Simulation summary

At the HSE06 on r2SCAN geometries level, an O atom (bonded to 1 In, 1 Ga and 1 Zn; 3.59 Å from the defect) at interstitial H (charge -1; as a hydroxyl; nearest metals Ga at 2.4 Å, Ga at 2.5 Å, Ga at 2.5 Å, Ga at 2.7 Å and In at 3.3 Å) in a-In–Ga–Zn–O with cation ratio In:Ga:Zn = 1:3:2 (remark: such values missed their lab check; a learned potential made the glass; it may ionize in a larger cell; metals trap two of the electrons, and in HSE06 such forms are almost never as stable as charge +1) shows a ¹⁷O QCC (C_Q) of -4.58 MHz. According to LAK with a full core hole on r2SCAN geometries, an O atom (neighbours In at 2.07 Å (which has 5 O), Zn at 2.08 Å (4 O), In at 2.11 Å (6 O), In at 2.18 Å (6 O)) in amorphous In-Ga-Zn oxide (In:Ga:Zn = 2:1:2) (defect-free, quenched sample 4, 1 eV broadening, energy scale calibrated to ZnO's measured peak) (remark: such values missed their lab check; a learned potential made the glass) has an O K-edge absorption onset at a cross section of 0.25 Mb of 531.98 eV, a center of mass of the O K-edge XAS spectrum between 528 and 548 eV of 538.30 eV, an energy of the 1st of 2 peaks in the oxygen K-edge X-ray absorption spectrum of 533.9 eV and a position of the 2nd of 2 oxygen K-edge absorption peaks of 537.4 eV. According to ωB97M-V/SMD//B3LYP-D4, the 2nd intermediate of In-As scission in InAs wet etching (etchant HBr, water solvent, cluster model InCl2(H2O)-AsH2) (3 further explicit waters, etchant at 1 mol/L, its parts already together, a path on which the metal first binds the new group; at this point: with the bond whole and a new group other than water on the metal) has a Wiberg bond order between the central In and the leaving As of 0.49, a partial charge on the central In from IAO population analysis of 1.04 e, a net atomic charge of the leaving As from IAO population analysis of 0.29 e and an In–Br Wiberg index for the newly created bond of 0.65. At the HSE06-D3//r2SCAN+rVV10 level, SiMe3(OMe) adsorbed on hydroxylated monoclinic HfO2(-111), with 2.3 terminal OH and 2.3 bridging OH per nm² (0.76 intact molecules per nm²) (remark: not checked against measurements; at best metastable, as a reacted form is lower in r2SCAN+rVV10) shows an adsorbate binding energy Eb (more negative = stronger binding) of -1.41 eV. According to r2SCAN+rVV10, zinc blende AlN with Mg on 33.3% of the cation sites and Ta on 16.7% of the cation sites (stress-free, one quasi-random Al24Mg16Ta8N48 cell) has an average effective coordination number of Al of 3.8, a d_mean(Al), bond length of 1.899 Å, an average effective coordination number of Ta of 3.9, a d_mean(Ta), bond length of 1.937 Å, an average effective coordination number of Mg of 3.8 and a d_mean(Mg), bond length of 2.066 Å. At the r2SCAN+rVV10 level, pyridine on clean Ti(0001) (0.84 intact molecules per nm²) (remark: the slab's magnetism is unchecked; the slab's magnetism is probably much exaggerated) shows a ΔWF on adsorption of -0.47 eV and an adsorbate magnetic moment, Hirshfeld spin analysis, magnitude of 0.15 Bohr magnetons. At the PBEsol + Boltzmann transport with a constant mean free path level, Pt5Al3 [Pbam] (geometry optimized at the r²SCAN level, axis convention c < a < b) (remark: not checked against measurements) shows a transverse ordinary magnetoresistance Δρ/ρ0 (three-axis mean, B × mean free path = 100 T·nm) of 1.4 %, a transverse ordinary magnetoresistance Δρ/ρ0 (three-axis mean, B × mean free path = 1000 T·nm) of 39 %, an ordinary (orbital) longitudinal magnetoresistance averaged over three axes at a field–mean-free-path product of 100 T nm of 0.49 % and an ordinary (orbital) longitudinal magnetoresistance averaged over three axes at a field–mean-free-path product of 1000 T nm of 9.8 %. According to r2SCAN-D4//ωB97X-D3(BJ), gaseous MoO2Cl(OiPr) (name: chloro(isopropoxo)dioxomolybdenum) (remark: not checked against measurements) has a vertical ionisation energy (VIE) of 10.53 eV, an EA (vertical) of 0.67 eV, an adiabatic electron affinity (EA_a) of 1.67 eV and a vertical detachment energy of the anion of 2.25 eV. According to CCSD(T)//ωB97X-D3(BJ), gaseous CuBr2 (name: copper dibromide) has a vertical ionisation energy (VIE) of 10.00 eV. According to r2SCAN+rVV10, the reaction SiMe2(C2H4CF3)(NMe2) → SiMe2(C2H4CF3)* + NMe2* (SiMe2(C2H4CF3)(NMe2) = (dimethylamino)dimethyl(3,3,3-trifluoropropyl)silane) on clean ruthenium (0001) surface (simulation cell cross-section 1.01 nm²) (remark: crowded by its periodic images) has a transition-state Bader charge of the reacting Ru atom of 0.17 e, a transition-state Bader charge of the reacting Si atom of 2.55 e and a transition-state Bader charge of the reacting N atom of -1.29 e. At the DD-r2SCAN level, the W_In-Vac_In complex in bixbyite diindium trioxide (ground-state configuration in each charge state) (remark: not checked against measurements) shows a relaxation volume of the defect with charge 0 of 0.0 Å³, a lower bound over defect orientations of the formation energy change per unit tensile biaxial strain in the (001) plane, defect charge 0 of -41 meV/%, a largest (most positive or least negative) strain derivative of the formation energy among defect orientations, (001) biaxial tension, q = 0 of 21 meV/%, a rate of change of the formation energy with uniaxial-stress tensile strain along [110], q = 0, lowest value over orientations of -21 meV/% and a dE_f/dε for uniaxial stress ∥ [110] (ε > 0 in tension, q = 0, max. over orientations) of 34 meV/%. At the rev-vdW-DF2 level, SiCl adlayer on the Si-terminated WSi2(112) surface (tetragonal phase) (cell cross-section 1.24 nm^2) (remark: the surface itself rearranges; at best metastable in rev-vdW-DF2) shows a work function at a coverage of 9.6 per nm² of 5.66 eV and a layer-averaged Bader charge of the adsorbates at a surface density of 9.6 nm⁻² of -0.02 e. At the binary-encounter-Bethe (BEB) theory on Hartree-Fock orbitals with an ωB97M-V threshold level, gaseous InMe3(PMe3) (name: trimethyl(trimethylphosphine)indium) (remark: not checked against measurements) shows a kiz (Maxwellian, Te = 2 eV) of 1e-15 m³/s, a kiz (Maxwellian, Te = 3 eV) of 6.7e-15 m³/s, a kiz (Maxwellian, Te = 5 eV) of 3.8e-14 m³/s and a kiz (Maxwellian, Te = 10 eV) of 1.9e-13 m³/s. At the r2SCAN+rVV10 level, layered hexagonal (held flat) AlN with Zn on 25% of the cation sites and Ti on 25% of the cation sites (stress-free, one quasi-random Al24Zn12Ti12N48 cell) shows a cell volume per cation of 21.04 Å³ and a ratio of the c to the a lattice parameter of 1.268. According to scalar-relativistic r2SCAN, the chromium–mercury neutral-atom pair in isolation (different orbitals for different spins, lowest state found) has a total spin squared ⟨S²⟩ at an interatomic distance of 0.7 Å of 2.03, a total spin squared ⟨S²⟩ at an interatomic distance of 0.8 Å of 2.03, a total spin squared ⟨S²⟩ at an interatomic distance of 0.9 Å of 2.02, a total spin squared ⟨S²⟩ at an interatomic distance of 1 Å of 2.02, a total spin squared ⟨S²⟩ at an interatomic distance of 1.1 Å of 2.02 and a total spin squared ⟨S²⟩ at an interatomic distance of 1.2 Å of 6.01. According to HSE, interstitial N in β-Si3N4 [P63/m] (charge +2, spin 1/2, about Cs symmetry, nucleus: N with 3 Si at 1.67 to 1.74 Å, 2.57 Å from the atom with the most spin) has a p-orbital spin population in the atom's PAW sphere of 0.054 electrons. According to r2SCAN with HSE06 band edges, interstitial Cu in alpha-quartz SiO2 [P3221] (remark: a lower state may be missing) has a q_max (stable charge states) of 2 e and a lowest charge state that is stable of -1 e. According to PBE0-D3(BJ)//ωB97X-D3(BJ), the OH⁻ + Se DEA channel of gaseous Se(OH) (remark: not checked against measurements) has a thermodynamic threshold energy at 0 K of 1.25 eV. At the r²SCAN level, an O vacancy in amorphous In-Ga-Zn oxide (In:Ga:Zn = 1:2:1) (Fermi level at the conduction band minimum, against ½O2) (remark: a learned potential made the glass; not checked against measurements) shows a standard deviation of the formation energy over sites, charge state +2 of 0.74 eV and a standard deviation of the formation energy over sites, charge state 0 of 0.28 eV. According to RPBE//r2SCAN+rVV10, the reaction O-WF5* + H2O → O-WF4(OH)* + HF (co-reactant's ligand exchange; following O-H* + WF6 → O-WF5* + HF; the grafted W is bonded to one O and one OH of the surface) on OH-covered a-InGaZnO4 with 6.9 OH nm⁻² (periodic surface cell, 1.16 nm²) (remark: not checked against measurements; one patch of a glass that a learned potential made) has a ΔE_ads before reaction (negative if bound) of -0.12 eV, a reaction energy with both reactants and products at infinite separation of 0.10 eV, an E(adsorbed products) − E(separated reactants), before desorption of 0.08 eV and an energy cost of desorbing the gaseous product from the surface of 0.02 eV. According to r2SCAN-D4//ωB97X-D3(BJ), the gas-phase dissociative electron attachment e⁻ + WCp2H2 → WCpH2⁻ + Cp (remark: not checked against measurements) has a thermodynamic threshold energy at 0 K of 4.46 eV. According to DD-r2SCAN, the Vac_O-Vac_O complex in monoclinic zirconium(IV) oxide [P21/c] (ground-state configuration in each charge state) (remark: the supercell may bias an open shell's anisotropy; not checked against measurements) has a formation energy shift per percent of tensile biaxial (001) strain, q = +1, at EF = EV of 43 meV/% and a first derivative of the defect formation energy with respect to tensile strain, [100] uniaxial stress, q = +1, Fermi level pinned at the top of the valence band of 42 meV/%. According to r²SCAN, diruthenium phosphide [Pnma] (crystal structure from r2SCAN, cell edges b, a, c in order of increasing length) has an average Fermi velocity of 2.11 ×10⁵ m/s. According to ωB97M-V/C-PCM//B3LYP-D4, bond-breaking attack by aqueous F⁻, with NH4⁺ present, on the Si–C bond of the low-k SiOCH model cluster SiF3–CH3 (explicit solvation by 3 extra waters, 1 molar etchant in preassociated form, associative channel, distinct from the lowest channel identified) (remark: this method missed its lab check) has a Gibbs free energy of activation ΔG‡ at 25 °C for the greatest climb from the reactants or any previously reached minimum of 129.8 kJ mol⁻¹.